DFT results

* AcLuNa₂S₄ in P2/m, no. 10: DFT (PBEsol) (remark: without LO-TO splitting) highest Γ-point phonon frequency 275 cm⁻¹
* AsCa₂I₂Mg₂P in P2/m, no. 10: PET-MAD-S 1.6+D3(BJ) (machine-learned potential) shear modulus (VRH average) 25.12 GPa, Hill Young's modulus EH 61.36 GPa, highest zone-center phonon frequency of the computed cell 336.7 cm⁻¹, Poisson's ratio from the Hill-averaged bulk and shear moduli 0.222, polycrystalline longitudinal sound velocity 4.351 km/s, polycrystalline transverse sound velocity 2.602 km/s
* Ba₂O₄V in I4/mmm, no. 139, +2% biaxial strain in the (100) plane: PBEsol+DMFT maximum PM-phase persistent d-shell moment 0.959 μ_B, largest instantaneous d-shell magnetic moment 1.560 μ_B
* MoNbTaW in Pmmm, no. 47: PET-MAD-S 1.6 (machine-learned potential) shear modulus (VRH average) 64.61 GPa, Hill Young's modulus EH 170.9 GPa, Poisson's ratio from the Hill-averaged bulk and shear moduli 0.323, polycrystalline longitudinal sound velocity 4.258 km/s, polycrystalline transverse sound velocity 2.179 km/s, Debye characteristic temperature from elastic data 283.2 K [observed: MoNbTaW (Im-3m): Young's modulus 220 GPa]